{"compound": "LiRhF4", "space_group": "Cmmm", "system": "+2.4% uniaxial strain along [010]", "method": "SG4", "V/N [Å³ per atom]": 12}
{"compound": "Ti4CuInC2", "space_group": "P-6m2", "method": "PET-OMAD-S (machine-learned potential)", "V/N [Å³ per atom]": 14}